First-principles data

r2SCAN run on Cs2Zr(BO3)2 in R-3m, (0001) surface finished: valence band maximum below the vacuum level = 3.11 eV
r2SCAN run on trigonal Ge2Te3(0001) surface in P-3, #147 finished: valence band maximum below the vacuum level = 5.40 eV
r2SCAN+rVV10 run on monoclinic K2TaNiSe4(001) surface in C2/c, #15 finished: valence band maximum below the vacuum level = 4.11 eV
r2SCAN+rVV10 run on Mg2HgCdS4 in P-4m2, (001) surface finished: valence band maximum below the vacuum level = 6.65 eV
r2SCAN+rVV10 run on K2Sb4S7 in C2/c, (110) surface finished: valence band maximum below the vacuum level = 5.28 eV
r2SCAN run on SnW2O8 in P2/c, (010) surface finished: valence band maximum below the vacuum level = 9.25 eV
r2SCAN run on rhombohedral Cs2GeTe3O12(10-14) surface in R-3m, #166 finished: valence band maximum below the vacuum level = 5.48 eV
r2SCAN+rVV10 run on trigonal InGeS3(0001) surface in P-31m, #162 finished: valence band maximum below the vacuum level = 6.50 eV
r2SCAN run on monoclinic GaCrO3(100) surface in C2/c, #15 finished: valence band maximum below the vacuum level = 5.88 eV
r2SCAN+rVV10 run on tetragonal CsPb2I5(001) surface in I4/mcm, #140 finished: valence band maximum below the vacuum level = 5.00 eV
r2SCAN run on antiperovskite Ca3BiN in Pm-3m, (110) surface finished: valence band maximum below the vacuum level = 2.00 eV
r2SCAN+rVV10 run on orthorhombic Bi3SiS6(110) surface in Cmc21, #36 finished: valence band maximum below the vacuum level = 5.40 eV
r2SCAN run on cubic Pb2Lu2O7(110) surface in Fd-3m, #227 finished: valence band maximum below the vacuum level = 4.33 eV
r2SCAN run on monoclinic K3BP2(11-1) surface in C2/c, #15 finished: valence band maximum below the vacuum level = 3.17 eV
r2SCAN+rVV10 run on AgZn2AlO4 in Pmn21, (010) surface finished: valence band maximum below the vacuum level = 5.59 eV
r2SCAN+U run on monoclinic Ba2ZnV2O8(100) surface in P21/c, #14 finished: valence band maximum below the vacuum level = 6.70 eV